Calculated properties

GGA-PBE gives tetragonal SrPbNb2O6 [P4/mmm, #123] (uniaxial strain ε = +2% along [001]) an average lateral strain of -0.482 %. GGA-PBE predicts that 8H-SiC (uniaxial strain ε = -1.6% along [1-100]) has an average lateral strain of 0.238 %. GGA-PBEsol predicts that Co5Pd [P-3m1] (-1.6% uniaxial strain along [1-100]) has an average lateral strain of 0.492 %. GGA-PBEsol gives SiO2 [P6422] (+1.5% uniaxial strain along [1-100]) an average lateral strain of -0.492 %. GGA-PBEsol predicts that trigonal MgCdZn2O4 [P3m1, #156] (uniaxial strain ε = -3% along [1-100]) has an average lateral strain of 1.067 %. GGA-PBEsol gives rhombohedral PtCu4Al2 [R3m, #160] (uniaxial strain ε = +0.8% along [0001]) an average lateral strain of -0.218 %. GGA-PBEsol gives rhombohedral ScTiC2 [R-3m, #166] (uniaxial strain ε = -1% along [0001]) an average lateral strain of 0.306 %. GGA-PBEsol gives In2GaAlN4 [P3m1] (+1.2% uniaxial strain along [0001]) an average lateral strain of -0.305 %. GGA-PBE predicts that Zn2SSe [P3m1] (-1.5% uniaxial strain along [11-20]) has an average lateral strain of 0.408 %. GGA-PBE gives Pt6ZnSn [P4/mmm] (+1.2% uniaxial strain along [001]) an average lateral strain of -0.429 %. GGA-PBEsol gives monoclinic Cu2InAlO4 [C2/m, #12] (uniaxial strain ε = -0.5% along [100]) (remark: doubtful) an average lateral strain of 0.086 %. GGA-PBEsol gives Hf2ZrCN2 [P-3m1] (+2% uniaxial strain along [0001]) an average lateral strain of -0.501 %. r²SCAN predicts that Ga3AlAs4 [P3m1] (+1.2% uniaxial strain along [0001]) has an average lateral strain of -0.183 %. GGA-PBEsol predicts that TaNbC2 [R-3m] (-2.25% uniaxial strain along [1-100]) has an average lateral strain of 0.580 %. r²SCAN gives tetragonal W7Mo [P-4m2, #115] (uniaxial strain ε = -1% along [110]) an average lateral strain of 0.335 %. GGA-PBEsol predicts that paraelectric LiTaO3 (uniaxial strain ε = -2.25% along [1-100]) has an average lateral strain of 0.542 %. PBE+D3(BJ) predicts that Zn2SbBr [P3m1] (+1% uniaxial strain along [1-100]) has an average lateral strain of -0.454 %. GGA-PBE predicts that hexagonal NiS (uniaxial strain ε = -1.5% along [1-100]) has an average lateral strain of 0.639 %. GGA-PBE predicts that rhombohedral TaCo3 [R-3m, #166] (uniaxial strain ε = +3% along [0001]) has an average lateral strain of -0.653 %. GGA-PBEsol gives SnSi6C7 [R3m] (-1.5% uniaxial strain along [0001]) an average lateral strain of 0.180 %. GGA-PBEsol gives trigonal Ge3Si [P3m1, #156] (uniaxial strain ε = +2.4% along [11-20]) an average lateral strain of -0.500 %. GGA-PBEsol gives Zr3Si3N8 [R-3m] (+1% uniaxial strain along [11-20]) an average lateral strain of -0.340 %. GGA-PBEsol gives hexagonal HfW2MoN4 [P-6m2, #187] (uniaxial strain ε = +1.5% along [0001]) an average lateral strain of -0.395 %. GGA-PBE gives rhombohedral Al2NP [R3m, #160] (uniaxial strain ε = -0.75% along [0001]) an average lateral strain of 0.168 %.